DFT results

* ordered MoAs0.5P1.5 in Cm: DFT (r2SCAN) interband ε2 (0.5 eV) 2.5, interband ε2 (0.75 eV) 8.0, interband ε2 (1 eV) 9.7, interband ε2 (1.25 eV) 9.9, interband ε2 (1.5 eV) 15, interband ε2 (2 eV) 17
* HgTeO3 in P-1: DFT (r2SCAN) elastic constant (C24) 4.7 GPa, elastic constant (C25) 2.6 GPa, elastic constant (C26) -0.6 GPa, elastic constant (C34) 1.4 GPa, elastic constant (C35) -1.3 GPa, elastic constant (C36) 0.7 GPa
* Ni2YLa2 in P4/mbm: DFT (r2SCAN) electrons per atom (filled shells, La 5d) 2.4, band centre from the Fermi level (filled shells, La 5d) -1.81 eV, electrons per atom (filled shells, La 4f) 0.2, band centre from the Fermi level (filled shells, La 4f) -1.36 eV, electrons per atom (filled shells, Y 4d) 2.0, band centre from the Fermi level (filled shells, Y 4d) -1.38 eV
* Al9IrBa in P63/mmc: DFT (r2SCAN) volume 19.0 Å³/atom